Calculated properties

hexagonal boron nitride, cobalt interstitial defect (Co_{i})
functional: HSE06
remark: a lower state may be missing; this method missed its lab check on levels
zero-phonon transition energy for hole capture by the q = 0 defect: 4.31 eV
reorganisation energy λ for hole capture by a centre of charge 0: 0.96 eV
⟨ħω⟩ (h⁺ capture, initial q = 0): 89 meV
HR factor S, lower limit (h⁺ capture, charge state 0): 10.9
classical barrier ΔE_b for non-radiative hole capture in the 0 charge state: 2.92 eV
photoluminescence peak energy for radiative recombination of a valence-band hole with the defect in charge state 0: 3.35 eV

zinc(II) oxide, niobium substitutional on zinc (Nb_{Zn})
functional: DD-RSH-CAM
zero-phonon transition energy for hole capture by the q = +2 defect: 3.13 eV
reorganisation energy λ for hole capture by a centre of charge +2: 1.38 eV
⟨ħω⟩ (h⁺ capture, initial q = +2): 78 meV
HR factor S, lower limit (h⁺ capture, charge state +2): 17.8
classical barrier ΔE_b for non-radiative hole capture in the +2 charge state: 0.55 eV
photoluminescence peak energy for radiative recombination of a valence-band hole with the defect in charge state +2: 1.75 eV

α-quartz germania, molybdenum substitutional on germanium (Mo_{Ge})
functional: r²SCAN with HSE06 band edges
zero-phonon transition energy for hole capture by the q = +1 defect: 2.87 eV
reorganisation energy λ for hole capture by a centre of charge +1: 1.13 eV
⟨ħω⟩ (h⁺ capture, initial q = +1): 91 meV
HR factor S, lower limit (h⁺ capture, charge state +1): 12.5
classical barrier ΔE_b for non-radiative hole capture in the +1 charge state: 0.67 eV
spectral width of the emission at T = 300 K (h⁺ capture, initial q = +1): 0.78 eV

diamond cubic Si (Fd-3m), Sr on Si's site
functional: DD-RSH-CAM
remark: not converged with the cell's size
zero-phonon line for electron capture in charge state +1: 0.62 eV
reorganization energy for electron capture by the q = +1 defect: 0.06 eV
vertical emission energy for radiative electron capture by the +1 state: 0.57 eV
emission bandwidth at 300 K for electron capture by a center of charge +1: 0.13 eV

ferroelectric LN, copper substitutional on lithium (Cu_{Li})
functional: HSE06
remark: this method missed its lab check on levels
zero-phonon transition energy for hole capture by the q = 0 defect: 3.20 eV
reorganisation energy λ for hole capture by a centre of charge 0: 1.38 eV
⟨ħω⟩ (h⁺ capture, initial q = 0): 52 meV
HR factor S, lower limit (h⁺ capture, charge state 0): 26.8
classical barrier ΔE_b for non-radiative hole capture in the 0 charge state: 0.59 eV
photoluminescence peak energy for radiative recombination of a valence-band hole with the defect in charge state 0: 1.81 eV

diamond (carbon), substitutional iron (Fe_{C})
functional: DD-RSH-CAM
remark: this method missed its lab check on levels
zero-phonon transition energy for hole capture by the q = -1 defect: 3.95 eV
reorganisation energy λ for hole capture by a centre of charge -1: 0.35 eV
⟨ħω⟩ (h⁺ capture, initial q = -1): 99 meV
HR factor S, lower limit (h⁺ capture, charge state -1): 3.6
classical barrier ΔE_b for non-radiative hole capture in the -1 charge state: 9.16 eV
photoluminescence peak energy for radiative recombination of a valence-band hole with the defect in charge state -1: 3.60 eV

alpha-aluminium fluoride, boron substitutional on aluminum (B_{Al})
functional: DD-RSH-CAM
zero-phonon line for electron capture in charge state +1: 10.33 eV
reorganization energy for electron capture by the q = +1 defect: 2.65 eV
average vibrational quantum for electron capture by a centre of charge +1: 66 meV
Huang–Rhys factor (lower bound) for electron capture in the +1 charge state: 39.9
classical barrier for electron capture by multiphonon emission at a center of charge +1: 5.57 eV
vertical emission energy for radiative electron capture by the +1 state: 7.68 eV

alpha-silicon nitride, titanium interstitial defect (Ti_{i})
functional: HSE06
remark: a lower state may be missing; this method missed its lab check on levels
zero-phonon transition energy for hole capture by the q = +1 defect: 3.70 eV
reorganisation energy λ for hole capture by a centre of charge +1: 0.62 eV
⟨ħω⟩ (h⁺ capture, initial q = +1): 87 meV
HR factor S, lower limit (h⁺ capture, charge state +1): 7.2
classical barrier ΔE_b for non-radiative hole capture in the +1 charge state: 3.82 eV
photoluminescence peak energy for radiative recombination of a valence-band hole with the defect in charge state +1: 3.08 eV

aluminum arsenide, carbon substitutional on aluminum (C_{Al})
functional: r²SCAN with HSE06 band edges
remark: this method missed its lab check on levels
zero-phonon transition energy for hole capture by the q = 0 defect: 1.25 eV
reorganisation energy λ for hole capture by a centre of charge 0: 0.15 eV
⟨ħω⟩ (h⁺ capture, initial q = 0): 38 meV
HR factor S, lower limit (h⁺ capture, charge state 0): 3.9
classical barrier ΔE_b for non-radiative hole capture in the 0 charge state: 2.02 eV
spectral width of the emission at T = 300 K (h⁺ capture, initial q = 0): 0.22 eV

α-aluminum oxide (R-3c, rhombohedral), carbon substitutional on oxygen (C_{O})
functional: HSE06
zero-phonon line for electron capture in charge state 0: 4.36 eV
reorganization energy for electron capture by the q = 0 defect: 1.53 eV
average vibrational quantum for electron capture by a centre of charge 0: 82 meV
Huang–Rhys factor (lower bound) for electron capture in the 0 charge state: 18.7
classical barrier for electron capture by multiphonon emission at a center of charge 0: 1.31 eV
vertical emission energy for radiative electron capture by the 0 state: 2.83 eV

4H-silicon carbide, magnesium substitutional on carbon (Mg_{C}), site 2a, first coordination shell 4 × Si, average site–Si distance 1.89 Å
functional: r²SCAN with HSE06 band edges
remark: an unsure finite-size correction
zero-phonon line for electron capture in charge state +3: 1.83 eV
reorganization energy for electron capture by the q = +3 defect: 0.64 eV
average vibrational quantum for electron capture by a centre of charge +3: 49 meV
Huang–Rhys factor (lower bound) for electron capture in the +3 charge state: 13.0
classical barrier for electron capture by multiphonon emission at a center of charge +3: 0.56 eV
emission bandwidth at 300 K for electron capture by a center of charge +3: 0.48 eV

indium gallium zinc oxide (R3m, rhombohedral), titanium substitutional on zinc (Ti_{Zn})
functional: DD-RSH-CAM
remark: this method missed its lab check on levels
zero-phonon transition energy for hole capture by the q = +1 defect: 4.10 eV
reorganisation energy λ for hole capture by a centre of charge +1: 1.36 eV
⟨ħω⟩ (h⁺ capture, initial q = +1): 72 meV
HR factor S, lower limit (h⁺ capture, charge state +1): 18.9
classical barrier ΔE_b for non-radiative hole capture in the +1 charge state: 1.37 eV
photoluminescence peak energy for radiative recombination of a valence-band hole with the defect in charge state +1: 2.74 eV

YAl3N4 (Cm, monoclinic), titanium substitutional on aluminum (Ti_{Al}), alloy with ordered site occupancy, 2a crystallographic site with 4 adjacent nitrogen atoms, 1.95 Å away on average
functional: DD-RSH-CAM
remark: this method missed its lab check on levels
zero-phonon transition energy for hole capture by the q = 0 defect: 3.22 eV
reorganisation energy λ for hole capture by a centre of charge 0: 0.93 eV
⟨ħω⟩ (h⁺ capture, initial q = 0): 80 meV
HR factor S, lower limit (h⁺ capture, charge state 0): 11.6
classical barrier ΔE_b for non-radiative hole capture in the 0 charge state: 1.41 eV
photoluminescence peak energy for radiative recombination of a valence-band hole with the defect in charge state 0: 2.29 eV

beta-Ga2O3 (C2/m), Pt on Ga's site, on the 4i site with 6 O neighbours at a mean 2.00 Å
functional: HSE06
remark: a lower state may be missing
zero-phonon transition energy for hole capture by the q = 0 defect: 3.54 eV
reorganisation energy λ for hole capture by a centre of charge 0: 1.55 eV
⟨ħω⟩ (h⁺ capture, initial q = 0): 58 meV
HR factor S, lower limit (h⁺ capture, charge state 0): 26.8
classical barrier ΔE_b for non-radiative hole capture in the 0 charge state: 0.64 eV
photoluminescence peak energy for radiative recombination of a valence-band hole with the defect in charge state 0: 1.99 eV

zirconium dioxide (Pca2_1, orthorhombic), silicon substitutional on oxygen (Si_{O}), site 4a, local environment Zr: 3, O: 1, mean bond length at the site 2.23 Å
functional: r²SCAN with HSE06 band edges
zero-phonon transition energy for hole capture by the q = +2 defect: 3.16 eV
reorganisation energy λ for hole capture by a centre of charge +2: 1.08 eV
⟨ħω⟩ (h⁺ capture, initial q = +2): 58 meV
HR factor S, lower limit (h⁺ capture, charge state +2): 18.5
classical barrier ΔE_b for non-radiative hole capture in the +2 charge state: 1.00 eV
spectral width of the emission at T = 300 K (h⁺ capture, initial q = +2): 0.66 eV

zincblende aluminium phosphide, tungsten interstitial defect (W_{i})
functional: r²SCAN with HSE06 band edges
remark: a lower state may be missing
zero-phonon transition energy for hole capture by the q = 0 defect: 1.35 eV
reorganisation energy λ for hole capture by a centre of charge 0: 0.21 eV
⟨ħω⟩ (h⁺ capture, initial q = 0): 42 meV
HR factor S, lower limit (h⁺ capture, charge state 0): 4.9
classical barrier ΔE_b for non-radiative hole capture in the 0 charge state: 1.59 eV
spectral width of the emission at T = 300 K (h⁺ capture, initial q = 0): 0.27 eV

hexagonal cadmium sulphide, carbon substitutional on sulfur (C_{S})
functional: DD-RSH-CAM
zero-phonon transition energy for hole capture by the q = -1 defect: 1.68 eV
reorganisation energy λ for hole capture by a centre of charge -1: 0.59 eV
⟨ħω⟩ (h⁺ capture, initial q = -1): 24 meV
HR factor S, lower limit (h⁺ capture, charge state -1): 24.4
classical barrier ΔE_b for non-radiative hole capture in the -1 charge state: 0.51 eV
photoluminescence peak energy for radiative recombination of a valence-band hole with the defect in charge state -1: 1.10 eV

aluminum nitride, arsenic substitutional on nitrogen (As_{N})
functional: HSE06
zero-phonon line for electron capture in charge state +1: 4.35 eV
reorganization energy for electron capture by the q = +1 defect: 0.77 eV
average vibrational quantum for electron capture by a centre of charge +1: 76 meV
Huang–Rhys factor (lower bound) for electron capture in the +1 charge state: 10.1
classical barrier for electron capture by multiphonon emission at a center of charge +1: 4.16 eV
vertical emission energy for radiative electron capture by the +1 state: 3.58 eV

silicon carbodiimide nitride (Aea2, orthorhombic), chlorine interstitial defect (Cl_{i})
functional: r²SCAN with HSE06 band edges
remark: a lower state may be missing
zero-phonon line for electron capture in charge state 0: 3.89 eV
reorganization energy for electron capture by the q = 0 defect: 1.24 eV
average vibrational quantum for electron capture by a centre of charge 0: 71 meV
classical barrier for electron capture by multiphonon emission at a center of charge 0: 1.43 eV
emission bandwidth at 300 K for electron capture by a center of charge 0: 0.74 eV

rutile stannic oxide (P4_2/mnm, tetragonal), cobalt substitutional on tin (Co_{Sn})
functional: DD-RSH-CAM
remark: this method missed its lab check on levels
zero-phonon line for electron capture in charge state 0: 2.13 eV
reorganization energy for electron capture by the q = 0 defect: 1.33 eV
average vibrational quantum for electron capture by a centre of charge 0: 50 meV
Huang–Rhys factor (lower bound) for electron capture in the 0 charge state: 26.6
classical barrier for electron capture by multiphonon emission at a center of charge 0: 0.12 eV
vertical emission energy for radiative electron capture by the 0 state: 0.79 eV

cubic STO, yttrium substitutional on titanium (Y_{Ti})
functional: DD-RSH-CAM
remark: a lower state may be missing; this method missed its lab check on levels
zero-phonon line for electron capture in charge state 0: 3.34 eV
reorganization energy for electron capture by the q = 0 defect: 1.38 eV
average vibrational quantum for electron capture by a centre of charge 0: 61 meV
Huang–Rhys factor (lower bound) for electron capture in the 0 charge state: 22.6
classical barrier for electron capture by multiphonon emission at a center of charge 0: 0.69 eV
vertical emission energy for radiative electron capture by the 0 state: 1.96 eV

2H-tungsten diselenide, ruthenium substitutional on tungsten (Ru_{W})
functional: r²SCAN+rVV10 with HSE06 band edges
zero-phonon line for electron capture in charge state +1: 0.90 eV
reorganization energy for electron capture by the q = +1 defect: 0.15 eV
average vibrational quantum for electron capture by a centre of charge +1: 18 meV
Huang–Rhys factor (lower bound) for electron capture in the +1 charge state: 8.2
classical barrier for electron capture by multiphonon emission at a center of charge +1: 0.99 eV
emission bandwidth at 300 K for electron capture by a center of charge +1: 0.21 eV

rhombohedral germanium monotelluride, aluminum substitutional on germanium (Al_{Ge})
functional: HSE06
remark: a charge may not be stable; this method missed its lab check on levels
zero-phonon transition energy for hole capture by the q = -1 defect: 0.38 eV
reorganisation energy λ for hole capture by a centre of charge -1: 0.10 eV
photoluminescence peak energy for radiative recombination of a valence-band hole with the defect in charge state -1: 0.28 eV
spectral width of the emission at T = 300 K (h⁺ capture, initial q = -1): 0.17 eV

wurtzite GaN (P63mc), Re on Ga's site
functional: DD-RSH-CAM
zero-phonon transition energy for hole capture by the q = +1 defect: 2.43 eV
reorganisation energy λ for hole capture by a centre of charge +1: 0.55 eV
⟨ħω⟩ (h⁺ capture, initial q = +1): 77 meV
HR factor S, lower limit (h⁺ capture, charge state +1): 7.2
classical barrier ΔE_b for non-radiative hole capture in the +1 charge state: 1.59 eV
photoluminescence peak energy for radiative recombination of a valence-band hole with the defect in charge state +1: 1.87 eV

zincblende GeSi (F-43m, cubic), niobium substitutional on germanium (Nb_{Ge})
functional: DD-RSH-CAM
remark: a charge may not be stable
zero-phonon line for electron capture in charge state 0: 0.68 eV

B-tantala, zinc substitutional on tantalum (Zn_{Ta})
functional: r²SCAN with HSE06 band edges
zero-phonon line for electron capture in charge state +1: 3.15 eV
reorganization energy for electron capture by the q = +1 defect: 2.79 eV
average vibrational quantum for electron capture by a centre of charge +1: 28 meV
Huang–Rhys factor (lower bound) for electron capture in the +1 charge state: 100.3
classical barrier for electron capture by multiphonon emission at a center of charge +1: 0.01 eV

magnesium aluminum oxide spinel, nitrogen substitutional on oxygen (N_{O})
functional: HSE06
remark: not checked against measurements
zero-phonon line for electron capture in charge state 0: 4.46 eV
reorganization energy for electron capture by the q = 0 defect: 1.54 eV
average vibrational quantum for electron capture by a centre of charge 0: 79 meV
Huang–Rhys factor (lower bound) for electron capture in the 0 charge state: 19.5
classical barrier for electron capture by multiphonon emission at a center of charge 0: 1.39 eV
vertical emission energy for radiative electron capture by the 0 state: 2.92 eV

germanium, substitutional barium (Ba_{Ge})
functional: DD-RSH-CAM
remark: an unsure finite-size correction; not converged with the cell's size; a charge may not be stable; this method missed its lab check on levels
zero-phonon line for electron capture in charge state 0: 0.43 eV

α-tellurium dioxide (P4_12_12, tetragonal), phosphorus substitutional on tellurium (P_{Te})
functional: DD-RSH-CAM
remark: a charge may not be stable; this method missed its lab check on levels
zero-phonon transition energy for hole capture by the q = -1 defect: 2.71 eV
reorganisation energy λ for hole capture by a centre of charge -1: 0.87 eV
⟨ħω⟩ (h⁺ capture, initial q = -1): 62 meV
classical barrier ΔE_b for non-radiative hole capture in the -1 charge state: 0.97 eV
photoluminescence peak energy for radiative recombination of a valence-band hole with the defect in charge state -1: 1.84 eV
spectral width of the emission at T = 300 K (h⁺ capture, initial q = -1): 0.60 eV

tetragonal BTO, molybdenum substitutional on titanium (Mo_{Ti})
functional: HSE06
remark: the perfect host is probably unstable at 0 K
zero-phonon transition energy for hole capture by the q = +1 defect: 2.38 eV
reorganisation energy λ for hole capture by a centre of charge +1: 1.14 eV
⟨ħω⟩ (h⁺ capture, initial q = +1): 77 meV
HR factor S, lower limit (h⁺ capture, charge state +1): 14.7
classical barrier ΔE_b for non-radiative hole capture in the +1 charge state: 0.34 eV
photoluminescence peak energy for radiative recombination of a valence-band hole with the defect in charge state +1: 1.24 eV

HfO2 (Pca21), Cu on Hf's site
functional: HSE06
remark: this method missed its lab check on levels
zero-phonon transition energy for hole capture by the q = -3 defect: 4.18 eV
reorganisation energy λ for hole capture by a centre of charge -3: 1.64 eV
⟨ħω⟩ (h⁺ capture, initial q = -3): 48 meV
HR factor S, lower limit (h⁺ capture, charge state -3): 34.0
classical barrier ΔE_b for non-radiative hole capture in the -3 charge state: 0.99 eV
photoluminescence peak energy for radiative recombination of a valence-band hole with the defect in charge state -3: 2.54 eV

HZO (Cmmm, orthorhombic), gadolinium substitutional on hafnium (Gd_{Hf})
functional: r²SCAN with HSE06 band edges + a polaron self-interaction correction
remark: this method missed its lab check on levels
zero-phonon line for electron capture in charge state 0: 4.71 eV
reorganization energy for electron capture by the q = 0 defect: 1.28 eV
average vibrational quantum for electron capture by a centre of charge 0: 49 meV
Huang–Rhys factor (lower bound) for electron capture in the 0 charge state: 26.2
classical barrier for electron capture by multiphonon emission at a center of charge 0: 2.30 eV
emission bandwidth at 300 K for electron capture by a center of charge 0: 0.69 eV